Simulation summary

| Crystal | Symmetry | System | Method | Result |
|---|---|---|---|---|
| InAl₂Sb₃ | Imm2, no. 44 | [010]–[100] shear strain: +0.75% | DFT-r2SCAN | mean NN distance 2.697 Å; distance from antimony to the closest atom in its first coordination shell 2.672 Å; distance from antimony to the furthest atom in its first coordination sphere 2.837 Å |
| NbCdI₄ | C2/m, no. 12 | [001]–[010] shear strain: +2.25% | r2SCAN+D3(BJ) | mean NN distance 2.851 Å; distance from cadmium to the closest atom in its first coordination shell 3.007 Å; distance from cadmium to the furthest atom in its first coordination sphere 3.070 Å |
| Sc₅SnS₄ | I4/m, no. 87 | lattice fixed to that of Sc₅SnSe₄ | DFT-r2SCAN | mean NN distance 2.711 Å; mean S-site bond distance (CN = 6) 2.767 Å |
| Cd₃PbS₂Te₂ | R3m, no. 160 | lattice fixed to that of Cd₃HgS₂Te₂ | DFT-r2SCAN | mean NN distance 2.648 Å; mean Pb-site bond distance (CN = 4) 2.981 Å |
| U2Ni3Al | P63/mmc | +2.4% uniaxial strain along [11-20], other dimensions held | DFT-PBEsol | mean NN distance 2.514 Å; distance from uranium to the closest atom in its first coordination shell 2.628 Å; distance from uranium to the furthest atom in its first coordination sphere 3.269 Å |
| ilmenite-type lithium metaniobate | - | [11̄00]–[0001] shear strain: +5.4% | DFT-HSE06 | mean NN distance 1.920 Å; distance from niobium to the closest atom in its first coordination shell 1.871 Å; distance from niobium to the furthest atom in its first coordination sphere 2.126 Å |
| FeIr₂Ga₃ | P4/mmm, no. 123 | lattice fixed to that of FeCo₂Ga₃ | DFT-PBEsol | mean NN distance 2.433 Å; mean Ir-site bond distance (CN = 8) 2.509 Å |
| In₄Al₃NAs₆ | R3m, no. 160 | lattice fixed to that of Ga₄Al₃NAs₆ | DFT-r2SCAN | mean NN distance 2.342 Å; average distance from the In site to its first coordination shell 2.419 Å |
| Mo₂ZnC | R3̄m, no. 166 | lattice fixed to that of Cr₂ZnC | DFT-r2SCAN | mean NN distance 2.160 Å; mean Mo-site bond distance (CN = 3) 2.029 Å |
| FeZn3O4 | Amm2 | spins 120° spiral | DFT-PBEsol | mean NN distance 1.952 Å |
| ordered BaZn₃.₅Cd₀.₅ | P4̄m2, no. 115 | uniaxial [110] strain of +2%, laterally clamped | DFT-r2SCAN | mean NN distance 2.837 Å; distance from barium to the closest atom in its first coordination shell 3.485 Å; distance from barium to the furthest atom in its first coordination sphere 3.935 Å |
| bismuth thiochloride (BiSCl) | Pnma, no. 62 | lattice fixed to that of BiSBr | r2SCAN+D3(BJ) | mean NN distance 2.694 Å; mean Cl-site bond distance (CN = 2) 2.885 Å |